Formula; Space group; Method; Mean density of states in a window of roughly ±0.2 eV centred on EF [states/eV per atom]
Ti4IrNi3 intermetallic; P4/mmm; PBE; 1.264